{"formula": "Li2PtSc", "sg": "No. 123", "case": "at 10 GPa", "xc": "HSE06 hybrid DFT", "density of states N(E) averaged over approximately EF ± 0.2 eV [states/eV per atom]": 0.335, "average vF [10⁵ m/s]": 5.999}
{"formula": "La2PPt2Sb", "sg": "No. 156", "xc": "DFT (PBEsol)", "single-crystal elastic constant C33 [GPa]": 110.1, "single-crystal elastic constant C44 [GPa]": 40.58, "direction-averaged Drude plasma frequency [eV]": 2.139, "in-plane Drude plasma frequency [eV]": 2.516, "ωp ∥ c [eV]": 1.035, "direction-averaged ρλ [10⁻¹⁶ Ω m²]": 39.98}
{"formula": "HgS4SeZn4", "sg": "No. 44", "xc": "optPBE-vdW", "CBM effective mass [m0]": 0.11}
{"formula": "Zr3Se2", "sg": "I4/mmm", "xc": "GFN1-xTB (tight binding)", "remark": "doubtful: it relaxed to a cell whose proportions differ from the given one's by over 8%", "density of states N(E) averaged over approximately EF ± 0.4 eV [states/eV per atom]": 3.578}
{"formula": "C2PSiW4", "sg": "No. 187", "xc": "HSE06 hybrid DFT", "remark": "doubtful: it includes the strain energy of another functional's geometry", "formation enthalpy [eV atom⁻¹]": 0.11}
{"formula": "CV2", "sg": "P-3m1", "case": "+3% uniaxial strain along [0001], other dimensions held", "xc": "GFN1-xTB (tight binding)", "remark": "without LO-TO splitting", "highest optical phonon frequency at Γ [1/cm]": 404}
{"formula": "Sc2TeS", "sg": "P63/mmc", "xc": "r2SCAN meta-GGA", "remark": "doubtful", "bulk resistivity at room temperature [μΩ cm]": 37.5}
{"formula": "AlHNaSb", "sg": "No. 186", "xc": "HSE06 hybrid DFT", "computed direct gap Eg,dir [eV]": 2.777}
{"formula": "CaO6RuSr2", "sg": "No. 87", "xc": "rev-vdW-DF2", "mean atomic volume [Å³/atom]": 13.6}
{"formula": "Ta4Nb3", "sg": "P6/mmm", "case": "-1.2% biaxial strain in the (0001) plane", "xc": "r2SCAN meta-GGA", "lowest zone-centre optic mode frequency (negative when imaginary) [1/cm]": 82.60}
{"formula": "Cu3Nb", "sg": "No. 129", "xc": "r²SCAN+SOC", "mean atomic volume [Å³/atom]": 13.2}
{"formula": "Ti3NiPd2Ge3", "sg": "Amm2", "case": "+3% uniaxial strain along [100]", "xc": "MACE-MPA-0 (machine-learned potential)", "remark": "without LO-TO splitting", "highest optical phonon frequency at Γ [1/cm]": 256}
{"formula": "Cd3Pt4In", "sg": "I4/mmm", "xc": "HSE12", "computed bandgap [eV]": 0.00}
{"formula": "LaAgTe2", "sg": "P212121", "xc": "MACE-MPA-0+D3(BJ) (machine-learned potential)", "θD from elastic constants [K]": 177.9}
{"formula": "BaCa3Te4", "sg": "No. 221", "xc": "r2SCAN meta-GGA", "crystallographic density Dx [g/cm³]": 4.436, "mean NN distance [Å]": 3.300, "lattice parameter along the a axis [Å]": 6.600, "Ca-site bond length averaged over the 6 nearest neighbours [Å]": 3.300}
{"formula": "Bi2CuO6Ru", "sg": "No. 146", "xc": "DFT-LDA", "remark": "not the ground state", "density of states N(E) averaged over approximately EF ± 0.2 eV [states/eV per atom]": 0.749, "spin polarization ratio near the Fermi energy [%]": -5.16, "largest local magnetic moment (spin contribution) [μB]": 0.327}
{"formula": "La3Se6Y", "sg": "No. 156", "xc": "DFT (PBEsol)", "θD from elastic constants [K]": 180.1}
{"formula": "chalcopyrite copper gallium selenide", "xc": "r2SCAN meta-GGA", "Voigt–Reuss–Hill shear modulus [GPa]": 32.37, "VRH-averaged elastic modulus E [GPa]": 84.11, "single-crystal elastic constant C11 [GPa]": 96.62, "single-crystal elastic constant C12 [GPa]": 55.35, "single-crystal elastic constant C13 [GPa]": 56.58, "single-crystal elastic constant C33 [GPa]": 98.13}
{"formula": "delta-Pd2Al3", "sg": "P-3m1", "case": "+2% biaxial strain in the (11-20) plane", "xc": "WC", "density of states N(E) averaged over approximately EF ± 0.2 eV [states/eV per atom]": 0.241}
{"formula": "Sb3SiV2", "sg": "No. 115", "xc": "AM05", "density of states N(E) averaged over approximately EF ± 0.2 eV [states/eV per atom]": 0.629}
{"formula": "NbPd8V3", "sg": "No. 12", "case": "on the lattice of Ta3NbPd8", "xc": "PET-OMat-S (machine-learned potential)", "remark": "without LO-TO splitting", "highest optical phonon frequency at Γ [1/cm]": 187}
{"formula": "LaLu2Zn", "sg": "No. 99", "case": "on the lattice of LaSc2Zn", "xc": "DFT (PBEsol)", "density of states N(E) averaged over approximately EF ± 0.2 eV [states/eV per atom]": 1.000, "average vF [10⁵ m/s]": 3.198, "direction-averaged Drude plasma frequency [eV]": 3.691, "in-plane Drude plasma frequency [eV]": 4.122, "ωp ∥ c [eV]": 2.624, "direction-averaged ρλ [10⁻¹⁶ Ω m²]": 14.80}
{"formula": "AgF4Lu", "sg": "No. 123", "xc": "DFT (PBEsol)", "refractive index at 193 nm": 1.978, "imaginary part of the refractive index at 193 nm": 0.421, "mean long-wavelength refractive index": 1.678, "birefringence n∥ − n⊥ relative to the optic axis": 0.008}
{"formula": "Pd3Sn", "sg": "No. 59", "case": "on the lattice of Ag3Sn", "xc": "MS-B86bl", "density of states N(E) averaged over approximately EF ± 0.2 eV [states/eV per atom]": 0.448}
{"formula": "CdN2Si", "sg": "No. 122", "case": "at 10 GPa", "xc": "DFT (PBEsol)", "static dielectric constant ε0": 10.3}
{"formula": "Co4FeZn3", "sg": "No. 123", "xc": "r2SCAN meta-GGA", "net magnetic moment μ [μ_B/atom]": 1.07}
{"formula": "SrCaCl4", "sg": "Cmmm", "xc": "DFT (PBEsol)", "remark": "without LO-TO splitting", "highest optical phonon frequency at Γ [1/cm]": 240}
{"formula": "B4NbZr", "sg": "No. 47", "case": "1 + 1 superlattice", "xc": "DFT (PBEsol)", "bulk modulus K [GPa]": 275}
{"formula": "Cd2HgSe2Te", "sg": "No. 8", "xc": "DFT (PBEsol)", "mean atomic volume [Å³/atom]": 30.2}
{"formula": "S4SeSn", "sg": "No. 10", "xc": "PBE0", "computed direct gap Eg,dir [eV]": 2.718}
{"formula": "P2S2Se", "sg": "No. 71", "xc": "mBEEF", "remark": "doubtful: it includes the strain energy of another functional's geometry", "formation enthalpy [eV atom⁻¹]": 0.37}
{"formula": "PbSSe4Zn4", "sg": "No. 160", "xc": "HSE12s", "CBM effective mass [m0]": 0.90}